DFT results

r²SCAN+rVV10 predicts that Bi1 Ni2 S1 (space group Pmma) has a bare Drude plasma energy of 3.32 eV, a smallest eigenvalue of the unscreened plasma frequency tensor of 2.05 eV, a ħω of the lowest plasmon of 19.73 eV, a solar absorptance at zero transmittance of 51 %, a luminous transmittance T_lum for a 10 nm thin film of 30 % and a width of the photon-energy range with hyperbolic dispersion of 0.27 eV. r²SCAN+rVV10 gives Ca1 In1 P1 (space group P4/nmm) a bare Drude plasma energy of 3.53 eV, a smallest eigenvalue of the unscreened plasma frequency tensor of 2.15 eV, a ħω of the lowest plasmon of 13.29 eV, a solar absorptance at zero transmittance of 59 %, a luminous transmittance T_lum for a 10 nm thin film of 48 % and a width of the photon-energy range with hyperbolic dispersion of 0.23 eV.